Calculated properties

* Sc2Au2Zn3 (C2/m), -1.2% biaxial strain in the (100) plane: PET-OMAD-S (machine-learned potential) volume 17.0 Å³ per atom
* ordered Ba0.5Sr0.5Co2O4 (P-3): PBEsol volume 13.9 Å³ per atom
* PbSiGe6 (I-4), -1.5% biaxial strain in the (110) plane: r2SCAN volume 23.8 Å³ per atom
* Ga4SeS3 (P1): rev-vdW-DF2 volume 22.7 Å³ per atom